First-principles data

rhombohedral WB₂ (R-3m) by DFT-r2SCAN -> E_f -0.3 eV/atom
Nd2Tb4O8(O2) (P21/c) by r²SCAN+rVV10 (remark: 4f moments left out) -> magnetic moment per atom 0.0 μB per atom
tetragonal Na₂Zr₂Sb₂O (I4/mmm) by DFT-r2SCAN -> atomic volume 23 Å³ per atom
triclinic Y₉Fe₄Ni₂ (P-1) by DFT-r2SCAN -> magnetic moment per atom 0.0 μB per atom
Li2FeO3 (P21/c), double counting: following, bands: pbesol, kelvin: 600 by PBEsol+DMFT at 600 K, paramagnetic -> calculated energy gap of the paramagnetic state from dynamical mean-field theory 0.6 eV, max. long-lived local moment m_z (DMFT, PM phase) 3.81 Bohr magnetons, largest instantaneous local magnetic moment along one axis from DMFT 3.94 Bohr magnetons
orthorhombic Cs₂HgPb (Cmcm) by DFT-r2SCAN -> calculated energy band gap 0.4 eV
hexagonal Re₄Os₅B (P-6m2) by DFT-r2SCAN -> calculated energy band gap 0.0 eV
triclinic NbFe₂C₂ (P-1) by r²SCAN+rVV10 -> magnetic moment per atom 0.0 μB per atom